First-principles data

Crystal	Symmetry	Method	Result
Nb4AuIn intermetallic	#65	r2SCAN	mean Bader charge (Nb) 0.33 e; mean Bader charge (Au) -1.31 e; mean Bader charge (In) 0.00 e
CaP15 (calcium phosphide)	#2	r2SCAN+rVV10	mean Bader charge (Ca) 1.49 e; mean Bader charge (P) -0.10 e
MnScCl6 (manganese scandium chloride)	#5	r2SCAN+U+rVV10	mean Bader charge (Mn) 1.61 e; mean Bader charge (Sc) 2.01 e; mean Bader charge (Cl) -0.60 e
CoRhTe6	R-3	r2SCAN	mean Bader charge (Co) 0.10 e; mean Bader charge (Rh) -0.23 e; mean Bader charge (Te) 0.02 e
TiPd3Al intermetallic	#63	r2SCAN	mean Bader charge (Ti) 1.55 e; mean Bader charge (Pd) -1.09 e; mean Bader charge (Al) 1.71 e
C10H24Br3HgN	P-1	r2SCAN+rVV10	mean Bader charge (N) -1.00 e; mean Bader charge (H) 0.04 e; mean Bader charge (Hg) 0.69 e; mean Bader charge (C) 0.09 e; mean Bader charge (Br) -0.49 e
Mg4Co5Te3O18	C2/c	r2SCAN+U	mean Bader charge (Mg) 1.76 e; mean Bader charge (Co) 1.41 e; mean Bader charge (Te) 3.45 e; mean Bader charge (O) -1.36 e
Ag2Hg2O12Te3	#14	r2SCAN	mean Bader charge (Ag) 0.74 e; mean Bader charge (Hg) 1.14 e; mean Bader charge (Te) 3.39 e; mean Bader charge (O) -1.16 e
Ta3Nb13 intermetallic	#38	r2SCAN	mean Bader charge (Ta) -0.16 e; mean Bader charge (Nb) 0.04 e
SrCoNbO5 (strontium cobalt niobium oxide)	#15	r2SCAN+U	mean Bader charge (Sr) 1.66 e; mean Bader charge (Co) 1.66 e; mean Bader charge (Nb) 2.90 e; mean Bader charge (O) -1.25 e
Sr3Mg7Sn4 intermetallic	#12	r2SCAN	mean Bader charge (Sr) 1.32 e; mean Bader charge (Mg) 1.06 e; mean Bader charge (Sn) -2.84 e
TiGaSb	P4/nmm	r2SCAN	mean Bader charge (Ti) 1.23 e; mean Bader charge (Ga) -0.38 e; mean Bader charge (Sb) -0.85 e
NbSb (niobium antimonide)	#198	r2SCAN	mean Bader charge (Nb) 0.78 e; mean Bader charge (Sb) -0.78 e
Mo2S2Se2Te2W	#156	r2SCAN+rVV10	mean Bader charge (W) 1.50 e; mean Bader charge (Mo) 0.83 e; mean Bader charge (Te) -0.28 e; mean Bader charge (Se) -0.54 e; mean Bader charge (S) -0.76 e
K2SrF4	Pbam	r2SCAN	mean Bader charge (K) 0.88 e; mean Bader charge (Sr) 1.69 e; mean Bader charge (F) -0.86 e
Cu2Au7Ga2 intermetallic	#12	r2SCAN	mean Bader charge (Cu) 0.25 e; mean Bader charge (Au) -0.25 e; mean Bader charge (Ga) 0.63 e
FeIr2 intermetallic	#139	r2SCAN	mean Bader charge (Fe) 0.72 e; mean Bader charge (Ir) -0.36 e
La2Pt6GaSi	Pmmn	r2SCAN	mean Bader charge (La) 1.76 e; mean Bader charge (Pt) -0.90 e; mean Bader charge (Ga) 0.57 e; mean Bader charge (Si) 1.31 e
Ta5Mo4Pd	P4/mmm	r2SCAN	mean Bader charge (Ta) 0.70 e; mean Bader charge (Mo) -0.57 e; mean Bader charge (Pd) -1.20 e
YbOsO3 (ytterbium osmium oxide)	#63	r2SCAN	mean Bader charge (Yb) 1.91 e; mean Bader charge (Os) 1.69 e; mean Bader charge (O) -1.20 e
CsCeF5	Immm	r2SCAN	mean Bader charge (Cs) 0.95 e; mean Bader charge (Ce) 2.64 e; mean Bader charge (F) -0.72 e
Sr2Zn3Al intermetallic	#8	r2SCAN	mean Bader charge (Sr) 1.31 e; mean Bader charge (Zn) -0.79 e; mean Bader charge (Al) -0.24 e
CsBiZnTe3	Cmcm	r2SCAN+rVV10	mean Bader charge (Cs) 0.78 e; mean Bader charge (Bi) 0.89 e; mean Bader charge (Zn) 0.55 e; mean Bader charge (Te) -0.74 e
WFe5Pt6 intermetallic	#65	r2SCAN	mean Bader charge (W) 1.14 e; mean Bader charge (Fe) 0.71 e; mean Bader charge (Pt) -0.79 e